{"formula": "antipolar o-Hf₀.₅Zr₀.₅O₂ (211) film (Pbca, freestanding, 5 cation layers thick)", "case": "uncapped, strained -3% along both in-plane axes, Hf and Zr each occupying every other cation plane, face indexed on a 10.0 × 5.2 × 5.1 Å lattice", "xc": "one-shot HSE06 on r2SCAN+rVV10 orbitals and geometries", "remark": "not checked against measurements; the k-mesh can miss a band edge", "IP (surface with the higher vacuum level) [eV]": 8.06, "IE (lower-E_vac face) [eV]": 7.40, "electron affinity χ on the side with the higher vacuum level [eV]": 2.74, "lower-vacuum-level-side electron affinity [eV]": 2.07, "computed E_gap (counting any surface states) [eV]": 5.32}
{"formula": "OH-terminated α-cristobalite SiO₂(101), 4.9 single SiOH/nm²", "case": "reaction O-Ni(C5H5)* + NH3 → O-Ni(NH2)* + CpH (co-reactant's ligand exchange; following O-H* + NiCp2 → O-Ni(C5H5)* + CpH; the grafted Ni is bonded to one O of the surface), in-plane supercell area 1.63 nm²", "xc": "r2SCAN+rVV10", "remark": "not checked against measurements", "ΔE_ads before reaction (negative if bound) [eV]": -1.05, "ΔE_rxn from the separated reactants to the separated products [eV]": 1.40, "reaction energy for the lowest-energy site found, between separated reactants and separated products [eV]": 1.16, "reaction energy from separated reactants to adsorbed products, before desorption [eV]": 0.42, "energy of desorption of the gaseous product [eV]": 0.98}